DFT results

| formula | space group | system | method | remark | result |
|---|---|---|---|---|---|
| bcc-W(110)/Cl/bcc-W(110) with an interfacial Cl areal density of 3.5 nm⁻² | - | listed from the bottom up, close-packed rows parallel | RPBE | the same calculation in r2SCAN missed its lab check; an idealized interface; a lower structure may exist | work of separation (at the weakest cut) 3.07 J/m² |
| pristine Mo(110) | - | ordered monolayer of the amine C8H19N (R-NH2 → RNH2*, R = octyl), 3.58 molecules per nm², 1 per cell | optB88-vdW on rev-vdW-DF2 geometries | this kind of calculation missed its lab check; such changes were mostly too negative; noisy by about 0.05 eV | change in work function on coating -2.26 eV |
| α-cristobalite SiO2(101) with 4.9 single silanols per nm² | - | reaction O-GaMe2* + H → O-GaMe(CH2)* + H2 (hydrogen abstraction by a radical; following O-H* + GaMe3 → O-GaMe2* + CH4; the grafted Ga is bonded to one O and one OH of the surface), 1.63 nm² cell | r2SCAN+rVV10 | - | H-H distance at the transition state (a bond that the reaction forms) 0.92 Å; C-H distance at the transition state (a bond that the reaction breaks) 1.37 Å; lower bound on the transition state's imaginary frequency 1091 cm-1 |
| Al2O3/In0.5Ga0.5As(001) stack (cation-terminated substrate) | - | Al atom (bonded to 4 O at 1.71 to 1.77 Å; 6.1 Å into the amorphous Al2O3 from the interface) in a stack | PBEsol ΔSCF on HSE06 geometries | atoms' shifts narrowly missed their lab check; one small model of the interface; the alloy is an ordered stand-in; the frozen core made Al's shifts 12% off in test molecules | core-level Al 2p binding-energy shift (relative to the mean line inside the amorphous Al2O3) -0.48 eV; initial-state part of the Al 2p shift (relative to the mean line inside the amorphous Al2O3) -0.54 eV; final-state (screening) part of the Al 2p shift (relative to the mean line inside the amorphous Al2O3) 0.06 eV |
| IGZO | P2/m | Re at the Ga position, with its cations ordered, net spin 1 μB at charge +3 and 2 μB at charge +2 | HISS | such barriers missed their lab check, and real ones can be far lower | classical capture barrier from the configuration-coordinate curves (electron capture at charge +3) 0.46 eV; Marcus capture barrier (electron capture at charge +3) 0.49 eV; Marcus capture barrier (hole capture at charge +2) 0.02 eV |
| gaseous TaHCl⁻ | - | triplet, anion of: chlorohydridotantalum | ωB97M-V//ωB97X-D3(BJ) | a ground state's spin is unsure | electronic energy of the quintet relative to the triplet 0.38 eV |
| bare β-Si3N4(0001) | - | surface N atom (bonded to H and 2 Si; 0.3 Å below the adsorbate-free surface's top heavy atom) beside reacted H2S (split into SH (on Si) and H (on N)), coverage 0.67 per nm² | r2SCAN+rVV10 | the surface is metastable, as it has a lower form; other products may be lower | bond length N-H 1.01 Å; shortest bond length N-Si 1.71 Å; longest bond length N-Si 1.72 Å |
| amorphous phase of AlN | - | reaction Al-N + H2 → Al-H + H-N of one molecule with one Al-N bond, at one 2.04 Å bond picked for a low transition state, with the attacked Al bonded to 4 N, and the leaving N to 4 Al at angles of 87°, 114° and 116° to the bond, with the molecule beside it, before it reacts | r2SCAN+rVV10 | a learned potential made the glass | Bader charge of the attacked Al 2.40 e; Bader charge of the leaving N -2.36 e; Bader charge of the molecule's attacking H -0.04 e; Bader charge of the transferred H -0.04 e |
| O interstitial in an amorphous In-Ga mixed oxide (In:Ga = 1:1 by moles of metal) | - | at a site where it rests at charge 0 as a peroxide ion, with O bonded to Ga at 1.90 Å, In at 2.18 Å, In at 2.53 Å, and O bonded to In at 2.13 Å, In at 2.43 Å, Fermi level at the conduction band minimum, against ½O2 | HSE06 (relaxed in HSE06) | a learned potential made the glass; not checked against measurements, and a related check on crystals missed; one site in one model | formation energy (charge 0) 1.13 eV; formation energy (charge -1) 0.36 eV; formation energy (charge -2) -0.84 eV |
| Pt adatom on Ru(0001) | - | - | r2SCAN+rVV10 | this method missed its lab check on metal adatoms | adsorption energy from the free atom (negative if bound) -5.581 eV |
| interstitial H near the interface of SiO2 on the polar faces of 4H-SiC (model 3) | - | 5.0 Å into the 4H-SiC from interface 1, the Si face, (0001), of 4H-SiC against SiO2, bonded to 1 C + 1 Si at charge +1, bonded to 4 Si at charge -1, Fermi level at the VBM of 4H-SiC, against H2 molecules | DFT-r2SCAN | one site in one model; its depth differs with its charge; not checked against measurements | formation energy (charge -1) 3.78 eV |
| reaction cyclo[CCCHCHCH]* → CHCHCCCH* on Co/Si-terminated CoSi(100) precovered with 16.2 Si per nm² | - | 1.17 nm² cell | RPBE//rev-vdW-DF2 | the surface itself rearranges; the layer rearranges into a lower form than its reference; the barrier may be far too high, as the path may not begin at the reactant's lowest pose; the layer is metastable | activation barrier from the adsorbed reactant 3.19 eV |
| the gas-phase dissociative ionization e⁻ + Co(SiH3)(CO) → Co(SiH3)⁺ + CO + 2 e⁻ | - | - | B2GP-PLYP-D3(BJ)//ωB97X-D3(BJ) | not checked against measurements | thermochemical threshold energy at 0 K 9.28 eV |
| O-covered Al(100) at a coverage of 9.4 O atoms/nm², starting from the clean surface | - | reaction 1/2 O2(g) → O(surface), 1.27 nm² cell | r2SCAN+rVV10 | this method missed its lab check; a rebuilt layer, which a real surface needn't reach | mean reaction energy (from zero up to this coverage) -4.94 eV; mean reaction energy (from 6.3 per nm² up to this coverage) -5.19 eV |
| amorphous HfO2 with 6.7 OH/nm² | - | reaction O-[C3H9Si]* + Hf(NMe2)4 → O-Hf(NMe2)3* + [C3H9Si]NMe2 (Hf(NMe2)4 = tetrakis(dimethylamido)hafnium) at a full inhibitor layer of (diethylamino)trimethylsilane (bound by SiMe3(NEt2) + H* → SiC3H9* + C4H11N; 2.5 per nm²), less one molecule per cell,, 1.19 nm² cell, gas at 10 Pa | transition-state theory on r2SCAN+rVV10 | not checked against measurements; an unconfirmed saddle; one patch of a glass that a learned potential made; other bonds change too; with estimated vibrations | log10 of the prefactor of the reaction from the adsorbed state in s⁻¹ (250 °C) 7.5; log10 of the rate constant of the reaction from the adsorbed state in s⁻¹ (250 °C) -6.5 |
| H-adatom-decorated Zr_Mo in isolated 1L 2H-MoS2 | - | - | DFT-HSE06 | - | most stable charge with Fermi level in mid gap -1 e; highest stable charge 0.00 e; lowest stable charge -1 e |
| B in place of one Al atom in the top plane of the Al/Sc-terminated Al3Sc(111) surface | - | B relaxes off the site | rev-vdW-DF2 | this method missed its lab check on pure metals | substitution energy (B taken from gaseous BH3 minus 3/2 H2, Al returned to solid Al) 0.73 eV; segregation energy (from the like site 4.9 Å deep, negative if this site is favored) -0.24 eV |
| amorphous WO3 with 4.1 OH per nm² (a model of tungsten's native oxide) | - | reaction O-H* + Hf(NEtMe)4 → O-Hf(NEtMe)3* + HNEtMe (Hf(NEtMe)4 = tetrakis(ethylmethylamido)hafnium), 1.46 nm² cell, gas at 10 Pa | transition-state theory on r2SCAN+rVV10 | not checked against measurements; an upper limit; one patch of a glass that a learned potential made | Arrhenius activation energy of desorption of the gaseous product (250 °C) 0.85 eV; log10 of the prefactor of desorption of the gaseous product in s⁻¹ (250 °C) 19.1; log10 of the rate constant of desorption of the gaseous product in s⁻¹ (250 °C) 10.9 |
| molybdenum disilicide | I4/mmm | C11b structure, under a constant hydrostatic tension of 2 GPa, in tension along [001], other stresses relaxed, stress and strain counted from the hydrostatic state | DFT-r2SCAN | - | strain enthalpy (at 1% tensile strain) 2.0 meV/atom; strain enthalpy (at 2.5% tensile strain) 12.0 meV/atom; strain enthalpy (at 5% tensile strain) 44.6 meV/atom; strain enthalpy (at 7.5% tensile strain) 92.7 meV/atom |
| gaseous In(OH2)⁻ | - | triplet, in loosely held pieces, anion of: aquaindium | B2GP-PLYP-D3(BJ)//ωB97X-D3(BJ) | the singlet is spin-contaminated, so the true gap is probably about twice this | electronic energy of the singlet relative to the triplet 0.16 eV |
| 4H-silicon carbide | P63mc | Hg at the Si position, on the hexagonal site of Si, net spin 3 μB at charge +1 and 2 μB at charge 0 | DFT-HSE06 | such values missed their lab check | emission width at 0 K (electron capture at charge +1) 0.31 eV |
| Ni_2 on bare β-Mo2N-type tetragonal W2N(001) | - | lowest form found, unreacted with the surface | RPBE | the same calculation in r2SCAN+rVV10 missed its lab check; rests on an intact structure that is metastable against reacting with the surface; the surface is metastable, as it has a lower form | binding energy per atom against isolated adatoms (positive if bound) -0.26 eV; energy to detach one atom as an isolated adatom -0.52 eV; energy per atom relative to the bulk metal 0.49 eV; binding energy per atom against free atoms (positive if bound) 3.65 eV |
| otherwise H-covered Si(001)-(2×1) with SB steps (rebonded) | - | reaction SiHCl3(g) → SiCl3* + H* (dissociative adsorption) at the two atoms of the upper terrace's last dimer (bare Si and bare Si), 4.73 nm² cell | transition-state theory on r2SCAN+rVV10 | this method missed its lab check on barriers | log10 of the rate of crossing the barrier in s⁻¹ (from the gas at 1 Torr, per free site, 400 °C) 0.4; log10 of the rate of crossing the barrier in s⁻¹ (from the gas at 1 Torr, per free site, 600 °C) 0.6; log10 of the rate of crossing the barrier in s⁻¹ (from the gas at 1 Torr, per free site, 800 °C) 0.8; log10 of the rate of crossing the barrier in s⁻¹ (from the gas at 1 Torr, per free site, 1000 °C) 1.0; log10 of the rate constant of crossing the barrier in s⁻¹ (from the adsorbed state, 400 °C) 9.0; log10 of the rate constant of crossing the barrier in s⁻¹ (from the adsorbed state, 600 °C) 9.6 |
| L1_2-ordered Al3Li(111) with a single N adatom per supercell | - | 111 Å² surface cell | DFT-r2SCAN | - | mean Al-N bond length between added atoms and the substrate 1.85 Å |
| Ta4N3 | I4/mmm | W–vacancy pair moving on the Ta sublattice, an ordered alloy | optB86b-vdW on r2SCAN geometries | not checked against measurements; a lower path may be missing; activation energies built on it missed their lab check | migration barrier (within the (001) plane) 3.94 eV; upper bound on the migration barrier (in all three dimensions) 5.33 eV; top of the highest hop in which the guest moves (above the lowest guest-vacancy pair) 3.55 eV |
| EtSH adsorbed on bare α-Al2O3(0001) | - | coverage 0.73 per nm², intact | rev-vdW-DF2//r2SCAN+rVV10 | not checked against measurements | adsorption energy (negative if bound) -1.29 eV |
| In-Ga-Zn oxide (amorphous, 4:1:1 metal atomic ratio) | - | In atom (neighbours O at 2.07, 2.12, 2.13, 2.13 and 2.32 Å; nearest metal Zn at 3.10 Å; 4.06 Å from the defect) at an O vacancy (charge +1; the missing O was bonded to 2 In and 1 Ga; nearest metals In at 1.9 Å, In at 2.0 Å, Ga at 2.8 Å, In at 3.2 Å and In at 4.0 Å) | DFT-r2SCAN | not checked against measurements; a learned potential made the glass; it may ionize in a larger cell; this method's Ga and In couplings were 30 to 70% too small in two measured radicals; the isotropic part lacks core polarization; this form is never the stable one in HSE06 | isotropic ¹¹⁵In hyperfine coupling 121 MHz; principal ¹¹⁵In hyperfine value (smallest in size) 118 MHz; principal ¹¹⁵In hyperfine value (middle in size) 119 MHz; principal ¹¹⁵In hyperfine value (largest in size) 126 MHz |
| fragmentation of gaseous NbCl4⁺ to NbCl3⁺ and a neutral Cl atom | - | - | ωB97M-V//ωB97X-D3(BJ) | not checked against measurements | dissociation energy at 0 K 4.24 eV |
| aqueous cleavage of the Si-O bond of Si(OSi(OH)3)2F-OSi(OH)3 (a cluster model of SiO2) by water (helped by H3PO4) | - | 3 further explicit waters, etchant at 1 mol/L, associative path | r2SCAN-D4/SMD//B3LYP-D4 | this method missed its lab check | Gibbs energy barrier at 25 °C (largest rise from the reactants or any minimum reached first) 61.2 kJ/mol; log10 of the Eyring rate per bond in s⁻¹ (25 °C, 1 mol/L of etchant) 2.1 |
| anatase TiO2:Y,Ta (1 Y and 1 Ta at Ti sites, 8-formula-unit cell) | - | lowest arrangement found, stress-free | DFT (LDA) | the same calculation in r2SCAN+rVV10 missed its lab check; these methods wrongly put other TiO2 phases below rutile | energy relative to the rutile phase -39.2 meV per formula unit |
| non-crystalline In-Zn oxide of metal composition In:Zn = 2:1 | - | O atom (bonded to 4 In; 3.76 Å from the defect) at interstitial H (charge -1; as H on metal; nearest metals Zn at 1.6 Å, Zn at 1.7 Å, In at 3.0 Å, Zn at 3.3 Å and In at 3.4 Å) | DFT-r2SCAN | not checked against measurements; a learned potential made the glass; usually not the lowest form at this charge; without the cell's charged background, about 0.2 eV higher per unit of positive charge; with the core hole its sign may differ | initial-state O 1s binding-energy shift (relative to its element's mean in the defect-free film) 0.15 eV; initial-state O 1s binding-energy shift (relative to the same atom without the defect) 0.10 eV |
| amorphous In2O3 | - | O atom (bonded to 4 In; 3.92 Å from the defect) at interstitial H (charge -1; as a hydroxyl; nearest metals In at 2.7 Å, In at 2.7 Å, In at 2.8 Å, In at 3.0 Å and In at 3.1 Å) | DFT-r2SCAN | not checked against measurements; a learned potential made the glass; it may ionize in a larger cell; metals trap two of the electrons, and in HSE06 such forms are almost never as stable as charge +1; without the cell's charged background, about 0.2 eV higher per unit of positive charge; with the core hole its sign may differ | initial-state O 1s binding-energy shift (relative to its element's mean in the defect-free film) 0.25 eV; initial-state O 1s binding-energy shift (relative to the same atom without the defect) 0.18 eV |